First-principles data

According to GFN1-xTB (tight binding), willemite-II silicon nitride in I-43d ((111)-plane biaxial strain: +2.4%) (remark: doubtful) has a hole mass (harmonic mean over directions) of 2.373 m_e.

At the GGA-PBEsol level, Sc3YGaN5 in Cm shows a hole mass (harmonic mean over directions) of 0.472 m_e.

At the WC level, HfSi4C5 in R3m shows a hole mass (harmonic mean over directions) of 0.725 m_e.

At the mBJ level, BaPbZr2O6 in Cm (-2.25% equibiaxial strain in (100), other strain components zero) shows a hole mass (harmonic mean over directions) of 1.619 m_e.

At the r²SCAN level, InAlSe3 in R-3 shows a hole mass (harmonic mean over directions) of 0.554 m_e.

According to revTPSS, an atomically thin sheet of W3MoS7Te (isotropic in-plane strain of -1.2%) has a hole mass (harmonic mean over directions) of 0.498 m_e.

According to GGA-PBEsol, Na2SiO3 (sodium metasilicate) in Cmc2_1 ((010)-plane biaxial strain: +1.2%) (remark: doubtful) has a hole mass (harmonic mean over directions) of 3.218 m_e.

According to DFT-LDA, ordered Sc0.5In0.5N in P4/mmm (ε_[110] = +1%, uniaxial) (remark: doubtful) has a hole mass (harmonic mean over directions) of 0.560 m_e.

At the GLLB-SC level, HfGe2TiO8 in C2/m (+2% equibiaxial strain in (010), other strain components zero) shows a hole mass (harmonic mean over directions) of 2.085 m_e.

At the vdW-DF-cx level, Pb4ICl7 in Pm shows a hole mass (harmonic mean over directions) of 1.991 m_e.

According to GGA-PBEsol, PdPtBr4 in Pc (remark: doubtful) has a hole mass (harmonic mean over directions) of 3.101 m_e.

At the revPBE level, BaCaHf2O6 in P4/mmm (at 5 GPa) (remark: doubtful) shows a hole mass (harmonic mean over directions) of 1.270 m_e.

According to GGA-PBE, ordered Ge0.25Si0.75O2 in C2/m ((010)-plane biaxial strain: +2%) has a hole mass (harmonic mean over directions) of 1.404 m_e, an energy relative to the unstrained cell of 7.766 meV/atom and a mean in-plane stress, positive in tension of 7.072 GPa.

According to GGA-PBEsol, an atomically thin sheet of GeBi2Te4 (uniaxial strain ε_xx = +1%, x ∥ shortest lattice vector) (remark: doubtful: the k-points may have missed a band edge, or a crossing of bands) has a hole mass (harmonic mean over directions) of 0.577 m_e.

At the GGA-PBE level, Sr2SeSO6 in Pm shows a hole mass (harmonic mean over directions) of 2.721 m_e.

According to AM05, Y2ZnP2Br2 in R3m (fixed Y2CdP2Br2 cell) (remark: doubtful: the gap is so narrow that the bands may be inverted) has a hole mass (harmonic mean over directions) of 5.837 m_e.